CuV2O6 (copper vanadium oxide) [P-1, #2], (0 1 0) surface / r²SCAN+U / surface energy γ 0.63 J m-2
YGe3 (yttrium germanide) [Cmcm, #63], (0 4 1) surface / DFT (PBEsol) / surface energy γ 0.99 J m-2
intermetallic Sr2Pd2Cd [Immm, #71] / DFT (r2SCAN) / V/N 25.5 Å³ per atom
Zr6PtBi2 [P-62m] / DFT (r2SCAN) / enthalpy of formation -0.61 eV/atom
NaBa2ReO6 (sodium barium rhenium oxide) [I4/m, #87] / hybrid DFT (HSE06) / calculated smallest direct band-gap energy E_g,dir 3.39 eV
LaBiCrO6 (lanthanum bismuth chromium oxide) [Cc, #9] / r²SCAN+U / bulk modulus B_0 130 GPa
intermetallic LiHo4Al3 [I4/mmm, #139] / DFT (PBEsol) / resistivity ρ at 300 K 58.0 μΩ-cm
Nb3Zn3N (niobium zinc nitride) [Fd-3m, #227] / r²SCAN, harmonic / lowest optical phonon frequency ω_opt(Γ) in r2SCAN (< 0 if imaginary) 93 cm^-1 / highest Γ-point phonon frequency without LO-TO splitting (r2SCAN) 572 cm^-1 / softest cell-doubling zone-boundary phonon in r2SCAN (imaginary frequencies given as negative) 80 cm^-1 / r2SCAN imaginary soft-mode frequency (most negative value, 0 if none) 0 cm^-1 / highest r2SCAN phonon frequency 572 cm^-1 / phonon DOS centroid (r2SCAN) 225 cm^-1
intermetallic Cu2HfIn [Fm-3m, #225] / DFT (r2SCAN) / enthalpy of formation -0.22 eV/atom
In5Bi2Te (indium bismuth telluride) [I4/mcm, #140], (1 1 2) surface / r²SCAN+rVV10 / WF 4.20 eV
keithconnite (Pd20Te7), (2-1-13) surface / DFT (r2SCAN) / surface energy γ 0.92 J m-2
intermetallic Ti6MoCo5 [Immm, #71], (0 0 1) surface / DFT (r2SCAN) / WF 4.28 eV